* CoNiInSb in Pmma, +3% biaxial strain in the (100) plane: PBEsol N(E) within ~0.2 eV of E_F 0.671 states/eV per atom, spin polarisation in the vicinity of the Fermi level -27.91 %, largest single-site spin moment (m_max) 0.865 μ_B, ΔE vs. the undeformed cell 14.82 meV atom⁻¹, avg. in-plane stress (+ = tension) 4.891 GPa
* NiAl2 in Fm-3m: HSEsol N(E) within ~0.2 eV of E_F 0.330 states/eV per atom, mean magnitude of the group velocity on the Fermi surface 11.77 10⁵ m/s
* TaPd3Si5 in Imm2, on the lattice of TaNi3Si5: PBEsol N(E) within ~0.2 eV of E_F 0.488 states/eV per atom
* HfWS3Se in R3m, at the lattice parameters of TiWS3Se: HISS N(E) within ~0.2 eV of E_F 0.146 states/eV per atom